Relaxed structures from a DFT study of S on C's site at the C core of the 30° Shockley partial in SiC (F-43m)

They can include metastable forms and reference structures, such as a clean host or a free molecule. Learned potentials proposed many of the starting structures, and made any amorphous part.

The defect in the dipole's cell (C287SSi288), relaxed in r2SCAN:
576
Lattice="16.4965 -15.1155 0.7512 15.6266 15.1155 -0.6638 0 0 12.3218" pbc="T T T"
C 9.608 7.23 -0.274
Si 20.344 5.35 -0.167
C 20.325 7.23 -0.172
Si 11.406 7.855 -0.189
Si 22.095 7.867 -0.226
C 11.422 9.748 -0.168
C 16.86 2.199 -0.057
Si 13.283 2.827 -0.092
Si 18.623 2.833 -0.081
C 13.229 4.713 -0.144
C 18.577 4.717 -0.125
Si 15.01 5.34 -0.122
C 14.99 7.226 -0.132
Si 16.77 7.853 -0.127
C 16.774 9.74 -0.102
Si 13.218 10.371 -0.106
Si 18.551 10.366 -0.118
C 18.58 12.254 -0.068
C 13.262 12.261 -0.034
Si 15.059 12.898 -0.012
C 9.912 -0.337 0.11
Si 11.656 0.304 0.052
Si 9.972 -2.228 0.214
Si 20.634 -2.188 0.177
C 22.52 -5.334 0.316
C 24.32 -2.761 0.332
Si 8.243 -4.779 0.372
Si 24.314 -4.683 0.386
C 8.234 -2.911 0.363
C 6.461 -5.379 0.455
Si 4.729 -2.232 0.568
Si 26.146 -2.175 0.653
C 4.766 -0.338 0.707
Si 3.044 0.316 0.761
C 31.664 -0.322 0.855
Si 29.915 0.317 0.902
C 3.23 2.21 0.92
C 26.298 -0.287 0.956
Si 5.049 2.831 1.002
Si 26.522 2.893 1.137
C 5.095 4.721 1.06
C 26.546 4.764 1.168
Si 6.904 5.317 1.19
Si 8.708 7.872 1.24
C 8.778 2.151 1.325
C 24.75 2.348 1.256
C 10.527 4.7 1.327
Si 22.997 5.391 1.286
C 22.985 7.26 1.294
Si 10.562 2.806 1.389
Si 21.274 2.848 1.4
C 15.908 4.712 1.426
C 21.238 4.731 1.364
Si 12.316 5.334 1.38
Si 17.681 5.342 1.416
C 12.305 7.225 1.364
C 17.66 7.225 1.408
Si 14.094 7.852 1.405
Si 19.435 7.854 1.381
C 14.105 9.742 1.433
C 19.431 9.734 1.404
C 23.087 -0.31 1.489
Si 19.605 0.321 1.548
C 14.188 2.196 1.47
C 19.52 2.206 1.463
Si 15.958 2.827 1.471
Si 15.891 10.37 1.45
C 15.93 12.26 1.512
Si 17.718 12.896 1.504
C 12.532 -0.326 1.607
C 17.851 -0.317 1.58
Si 8.924 0.27 1.637
Si 14.287 0.31 1.574
Si 24.725 0.529 1.591
C 14.394 -12.903 1.695
Si 16.176 -12.271 1.676
C 16.228 -10.381 1.733
Si 18.014 -9.752 1.745
C 14.45 -5.348 1.747
Si 16.223 -4.719 1.735
C 16.178 -2.834 1.683
Si 12.609 -2.21 1.695
Si 17.947 -2.202 1.68
Si 12.691 -9.737 1.778
C 12.693 -7.857 1.793
C 18.031 -7.862 1.764
Si 14.467 -7.231 1.763
Si 19.819 -7.237 1.8
C 19.812 -5.346 1.779
Si 10.89 -4.728 1.804
Si 21.598 -4.713 1.827
C 10.85 -2.846 1.759
C 21.558 -2.823 1.761
Si 23.333 -2.159 1.784
C 23.416 -7.887 1.917
Si 9.137 -7.242 1.888
C 9.125 -5.368 1.897
Si 7.337 -2.237 1.944
C 7.343 -0.458 1.901
C 25.219 -5.332 1.963
Si 5.576 -4.754 2.022
Si 27.024 -4.727 2.112
C 5.581 -2.888 2.066
C 27.062 -2.835 2.189
Si 28.878 -2.217 2.265
C 2.179 -0.324 2.289
Si 0.431 0.316 2.332
Si 5.792 0.287 2.26
C 29.021 -0.324 2.42
Si 27.29 0.322 2.506
C 5.958 2.182 2.531
C 27.374 2.222 2.646
Si 25.662 5.386 2.728
Si 7.8 2.74 2.788
Si 23.891 2.949 2.824
C 7.809 4.665 2.768
C 23.878 4.801 2.814
Si 9.604 5.318 2.84
C 9.607 7.227 2.807
C 22.165 2.225 2.94
C 13.224 4.707 2.937
Si 20.345 5.351 2.913
C 14.989 7.224 2.948
C 20.326 7.231 2.909
Si 11.403 7.853 2.891
Si 22.097 7.869 2.854
C 11.419 9.749 2.913
Si 22.225 0.333 3.039
C 11.493 2.181 2.964
C 16.862 2.199 3.022
Si 13.271 2.819 2.989
Si 18.624 2.833 2.998
C 18.578 4.717 2.955
Si 15.006 5.337 2.958
Si 16.77 7.853 2.953
C 16.775 9.741 2.979
Si 13.214 10.371 2.976
Si 18.555 10.37 2.963
C 13.255 12.262 3.049
C 18.586 12.259 3.02
C 15.199 -0.32 3.12
C 20.49 -0.31 3.116
Si 11.614 0.294 3.137
Si 16.951 0.312 3.104
Si 15.052 12.898 3.068
C 17.05 -12.903 3.205
Si 18.846 -12.273 3.222
C 13.515 -2.841 3.234
C 18.858 -2.832 3.245
Si 15.276 -2.205 3.209
C 9.868 -0.35 3.215
Si 13.524 -12.266 3.254
C 13.566 -10.377 3.302
C 18.901 -10.381 3.285
Si 20.698 -9.759 3.344
Si 15.345 -9.749 3.281
C 15.356 -7.861 3.299
Si 11.804 -7.235 3.343
Si 17.136 -7.234 3.3
C 11.789 -5.357 3.33
C 17.123 -5.347 3.284
Si 13.555 -4.723 3.286
Si 18.904 -4.719 3.301
Si 9.956 -2.223 3.312
Si 20.631 -2.194 3.262
C 10.034 -7.865 3.402
C 20.72 -7.863 3.355
Si 22.516 -7.24 3.43
C 22.521 -5.331 3.396
C 24.329 -2.751 3.409
C 6.461 -5.376 3.539
Si 8.233 -4.75 3.462
Si 24.317 -4.679 3.465
C 8.211 -2.877 3.474
Si 4.745 -2.226 3.646
Si 26.175 -2.187 3.731
C 4.854 -0.334 3.781
Si 3.103 0.31 3.843
C 31.645 -0.322 3.936
C 26.413 -0.32 4.048
Si 29.897 0.317 3.99
Si 24.77 0.527 3.955
C 3.239 2.208 4.002
Si 5.056 2.82 4.065
C 5.096 4.717 4.141
Si 26.535 2.899 4.22
C 26.552 4.767 4.246
C 24.78 2.341 4.341
Si 6.902 5.318 4.267
Si 8.706 7.871 4.319
C 8.75 2.119 4.409
C 10.518 4.688 4.408
C 21.236 4.73 4.444
Si 22.994 5.39 4.373
C 12.302 7.22 4.443
C 22.986 7.255 4.376
C 14.193 2.195 4.546
C 19.517 2.206 4.543
Si 10.552 2.788 4.465
Si 15.96 2.827 4.549
Si 21.27 2.847 4.483
C 15.909 4.712 4.505
Si 12.311 5.327 4.459
Si 17.682 5.341 4.495
C 17.659 7.224 4.488
Si 14.091 7.849 4.485
Si 19.434 7.851 4.461
C 14.103 9.739 4.512
C 19.428 9.73 4.487
Si 15.889 10.369 4.529
C 23.196 -0.274 4.595
Si 14.303 0.309 4.642
Si 19.594 0.321 4.637
C 15.924 12.258 4.59
Si 17.709 12.898 4.579
C 12.563 -0.33 4.665
C 17.845 -0.318 4.662
C 14.387 -12.902 4.776
Si 16.172 -12.27 4.757
C 16.225 -10.379 4.813
Si 18.013 -9.75 4.826
C 18.031 -7.86 4.845
Si 14.467 -7.231 4.843
C 14.451 -5.348 4.828
Si 16.223 -4.719 4.815
C 10.874 -2.868 4.829
C 16.178 -2.835 4.763
C 21.574 -2.81 4.841
Si 12.622 -2.215 4.767
Si 17.945 -2.202 4.761
Si 8.922 0.241 4.778
Si 12.693 -9.736 4.858
C 12.695 -7.857 4.873
Si 19.82 -7.234 4.882
C 19.815 -5.341 4.86
Si 10.897 -4.745 4.877
Si 21.604 -4.705 4.908
Si 23.362 -2.141 4.871
C 23.414 -7.886 4.998
Si 9.143 -7.262 4.957
C 9.14 -5.405 4.955
C 25.217 -5.332 5.044
Si 5.574 -4.765 5.103
Si 7.345 -2.306 5.09
Si 27.021 -4.729 5.197
C 5.575 -2.899 5.157
C 27.056 -2.836 5.281
C 2.166 -0.321 5.347
Si 28.87 -2.211 5.352
Si 0.425 0.317 5.398
Si 5.703 0.284 5.388
C 28.993 -0.317 5.519
Si 27.241 0.335 5.604
C 5.949 2.175 5.614
C 7.336 -0.498 5.676
C 27.372 2.229 5.732
C 7.807 4.667 5.846
Si 25.66 5.377 5.808
Si 7.796 2.75 5.864
Si 23.896 2.904 5.893
C 23.882 4.775 5.889
Si 9.604 5.319 5.918
C 9.607 7.227 5.886
Si 22.095 7.86 5.933
C 11.508 2.182 6.038
C 22.161 2.225 6.015
C 13.227 4.71 6.016
C 18.577 4.716 6.035
Si 15.008 5.338 6.037
Si 20.344 5.348 5.993
C 14.988 7.224 6.028
C 20.324 7.227 5.989
Si 11.403 7.851 5.97
Si 16.768 7.851 6.033
C 11.42 9.746 5.992
Si 18.547 10.364 6.04
Si 22.258 0.343 6.102
C 16.863 2.199 6.102
Si 13.28 2.824 6.064
Si 18.624 2.832 6.078
C 16.77 9.737 6.06
Si 13.215 10.369 6.054
C 18.564 12.25 6.098
C 13.257 12.259 6.126
Si 15.052 12.897 6.146
C 9.981 -0.37 6.245
C 15.201 -0.32 6.202
C 20.505 -0.304 6.18
Si 11.678 0.295 6.182
Si 16.952 0.313 6.187
C 17.048 -12.902 6.283
Si 13.521 -12.266 6.338
Si 18.847 -12.272 6.298
C 13.518 -2.841 6.316
C 18.859 -2.83 6.324
Si 15.278 -2.205 6.29
Si 20.634 -2.188 6.337
C 13.565 -10.376 6.384
C 18.9 -10.381 6.365
Si 20.699 -9.765 6.422
Si 15.343 -9.748 6.362
C 15.355 -7.86 6.38
C 20.719 -7.867 6.437
Si 11.804 -7.24 6.425
Si 17.135 -7.233 6.381
C 11.79 -5.361 6.412
C 17.123 -5.345 6.365
Si 13.557 -4.724 6.367
Si 18.904 -4.717 6.382
Si 9.997 -2.258 6.371
C 10.034 -7.873 6.483
Si 22.514 -7.242 6.51
C 22.519 -5.333 6.478
Si 8.262 -4.828 6.516
Si 24.313 -4.682 6.547
C 8.282 -3.007 6.51
C 24.319 -2.761 6.493
C 6.466 -5.39 6.616
Si 4.704 -2.229 6.717
Si 26.145 -2.175 6.814
C 4.723 -0.335 6.848
Si 3.03 0.318 6.919
C 31.651 -0.322 7.009
C 26.298 -0.287 7.116
Si 29.908 0.318 7.06
C 3.227 2.211 7.085
Si 5.054 2.813 7.144
C 5.096 4.71 7.225
Si 26.521 2.892 7.299
C 26.545 4.762 7.331
Si 6.903 5.317 7.348
C 7.373 -0.511 7.426
C 24.75 2.347 7.417
Si 22.997 5.384 7.446
Si 8.707 7.872 7.399
C 8.795 2.142 7.472
Si 10.578 2.81 7.537
C 10.53 4.701 7.486
C 21.238 4.728 7.525
Si 12.319 5.335 7.538
C 12.305 7.225 7.524
C 22.988 7.249 7.453
Si 19.435 7.852 7.54
C 14.196 2.197 7.626
C 19.52 2.206 7.624
Si 15.963 2.828 7.629
Si 21.274 2.845 7.561
C 15.91 4.713 7.585
Si 17.683 5.342 7.575
C 17.661 7.225 7.568
Si 14.093 7.852 7.565
C 14.102 9.741 7.593
C 19.432 9.733 7.563
Si 15.887 10.368 7.609
C 12.569 -0.329 7.746
C 17.852 -0.317 7.743
C 23.087 -0.31 7.65
Si 9.019 0.266 7.694
Si 14.31 0.311 7.726
Si 19.605 0.321 7.71
C 15.919 12.258 7.673
Si 17.7 12.895 7.659
Si 16.172 -12.269 7.836
C 16.179 -2.833 7.846
Si 12.63 -2.215 7.85
Si 17.947 -2.202 7.842
Si 24.724 0.529 7.753
C 14.39 -12.902 7.856
C 16.225 -10.379 7.894
Si 18.011 -9.75 7.905
Si 12.69 -9.738 7.941
C 18.029 -7.861 7.926
Si 14.466 -7.231 7.925
C 14.45 -5.348 7.91
C 19.811 -5.345 7.941
Si 16.223 -4.719 7.897
C 10.878 -2.865 7.917
C 21.557 -2.823 7.923
Si 23.333 -2.159 7.945
C 12.693 -7.858 7.957
Si 9.147 -7.272 8.043
Si 19.818 -7.236 7.962
C 9.147 -5.418 8.041
Si 10.902 -4.748 7.961
Si 21.597 -4.712 7.989
Si 7.371 -2.324 7.987
C 23.415 -7.888 8.078
C 25.218 -5.332 8.123
Si 5.578 -4.762 8.172
C 5.589 -2.884 8.212
Si 27.023 -4.728 8.272
C 27.061 -2.835 8.35
Si 5.783 0.258 8.309
Si 28.876 -2.217 8.426
C 2.137 -0.325 8.432
Si 0.406 0.318 8.485
C 29.018 -0.323 8.581
Si 27.288 0.322 8.668
C 5.992 2.146 8.683
C 27.373 2.223 8.809
Si 7.828 2.75 8.93
C 7.817 4.665 8.925
Si 25.662 5.383 8.894
Si 23.891 2.948 8.986
C 23.878 4.8 8.977
Si 9.613 5.326 8.996
C 9.609 7.23 8.966
Si 22.097 7.859 9.01
C 11.51 2.192 9.119
C 22.165 2.225 9.101
Si 13.288 2.828 9.145
C 13.23 4.714 9.096
C 18.578 4.716 9.115
Si 15.011 5.34 9.118
Si 20.346 5.349 9.073
C 14.99 7.226 9.108
C 20.326 7.229 9.068
Si 11.405 7.857 9.051
Si 16.77 7.853 9.113
C 16.773 9.74 9.138
C 11.419 9.751 9.074
Si 13.214 10.372 9.136
Si 18.55 10.365 9.117
Si 11.668 0.305 9.248
Si 22.225 0.332 9.201
C 16.863 2.199 9.183
Si 18.624 2.833 9.159
C 13.253 12.263 9.21
C 18.577 12.254 9.171
Si 15.049 12.898 9.23
C 9.92 -0.348 9.292
C 15.199 -0.319 9.286
C 20.489 -0.31 9.278
Si 16.952 0.313 9.269
C 17.044 -12.902 9.365
Si 13.522 -12.266 9.416
Si 18.841 -12.268 9.376
C 18.899 -10.379 9.446
Si 15.343 -9.748 9.443
C 17.122 -5.346 9.447
C 13.517 -2.838 9.401
C 18.857 -2.831 9.408
Si 9.986 -2.243 9.446
Si 15.278 -2.204 9.373
Si 20.631 -2.194 9.424
C 13.565 -10.376 9.465
Si 20.697 -9.761 9.5
C 15.355 -7.86 9.462
C 20.72 -7.865 9.516
Si 11.805 -7.236 9.509
Si 17.135 -7.233 9.462
C 11.789 -5.357 9.498
Si 13.557 -4.722 9.451
Si 18.903 -4.718 9.463
C 8.244 -2.929 9.546
C 10.034 -7.867 9.572
Si 22.516 -7.241 9.591
C 22.521 -5.331 9.557
Si 8.254 -4.802 9.575
Si 24.317 -4.679 9.626
C 24.329 -2.751 9.57
C 6.465 -5.383 9.691
Si 4.724 -2.234 9.784
Si 26.175 -2.187 9.892
C 4.786 -0.331 9.885
Si 3.049 0.311 9.963
C 31.639 -0.322 10.099
Si 24.771 0.528 10.118
C 26.413 -0.32 10.21
Si 29.893 0.317 10.153
C 3.237 2.206 10.155
Si 5.06 2.819 10.205
C 5.1 4.711 10.294
Si 26.535 2.901 10.384
C 26.551 4.769 10.412
Si 6.907 5.315 10.427
C 24.779 2.342 10.504
Si 22.995 5.392 10.535
C 22.985 7.259 10.538
Si 8.708 7.872 10.48
C 8.813 2.177 10.57
Si 10.601 2.843 10.626
Si 21.27 2.848 10.644
C 10.537 4.719 10.568
C 21.236 4.731 10.606
Si 12.327 5.344 10.62
C 12.309 7.231 10.604
C 17.659 7.223 10.649
Si 19.432 7.847 10.621
Si 14.097 7.855 10.646
C 19.423 9.726 10.643
S 7.305 -0.425 10.704
C 14.192 2.198 10.709
C 19.516 2.207 10.705
Si 15.961 2.827 10.711
C 15.909 4.713 10.666
Si 17.682 5.34 10.656
C 14.106 9.743 10.673
Si 15.891 10.371 10.69
Si 17.713 12.898 10.739
C 12.538 -0.322 10.831
C 17.843 -0.317 10.826
C 23.196 -0.274 10.757
Si 14.294 0.312 10.808
Si 19.593 0.321 10.799
Si 9.227 0.371 10.841
C 15.929 12.26 10.75
C 14.385 -12.902 10.938
Si 16.17 -12.269 10.918
C 16.176 -2.833 10.928
Si 12.618 -2.209 10.931
Si 17.944 -2.202 10.924
C 16.225 -10.379 10.974
Si 12.693 -9.734 11.022
Si 18.012 -9.749 10.987
C 12.694 -7.855 11.039
C 18.031 -7.859 11.006
Si 14.467 -7.23 11.007
Si 19.82 -7.234 11.042
C 14.449 -5.346 10.992
C 19.815 -5.341 11.021
Si 10.894 -4.736 11.042
Si 16.223 -4.718 10.978
C 10.861 -2.851 10.994
C 21.574 -2.81 11.003
Si 23.363 -2.141 11.033
Si 9.139 -7.25 11.125
C 9.128 -5.379 11.122
Si 21.604 -4.705 11.069
Si 7.357 -2.505 11.14
C 23.416 -7.889 11.157
C 25.217 -5.332 11.205
Si 5.565 -4.786 11.257
C 5.57 -2.907 11.296
Si 27.022 -4.728 11.358
C 27.056 -2.836 11.443
Si 28.871 -2.211 11.515
C 2.17 -0.321 11.506
Si 5.53 0.378 11.54
Si 0.425 0.317 11.56
C 28.996 -0.317 11.684
Si 27.243 0.335 11.767
C 5.951 2.19 11.777
C 27.373 2.228 11.894
Si 7.823 2.75 12.045
C 7.81 4.665 12.006
Si 25.658 5.387 11.973
Si 23.896 2.908 12.055
C 23.882 4.78 12.051
Si 9.609 5.325 12.084
C 11.506 2.192 12.206
C 22.162 2.227 12.176
C 20.505 -0.303 12.341
Si 16.944 0.313 12.35
Si 22.259 0.344 12.263
C 17.05 -12.903 12.442
C 15.186 -0.319 12.368
Si 13.522 -12.266 12.5
Si 18.846 -12.271 12.456
C 13.566 -10.377 12.546
C 18.902 -10.381 12.523
Si 15.344 -9.749 12.524
C 15.356 -7.861 12.542
Si 17.137 -7.233 12.543
C 17.124 -5.346 12.526
Si 13.552 -4.72 12.531
Si 18.905 -4.717 12.543
C 13.507 -2.836 12.481
C 18.86 -2.83 12.485
Si 15.272 -2.204 12.454
Si 20.7 -9.764 12.58
C 20.721 -7.867 12.594
Si 11.801 -7.231 12.589
C 11.782 -5.351 12.578
C 10.027 -7.855 12.651
Si 22.516 -7.243 12.67
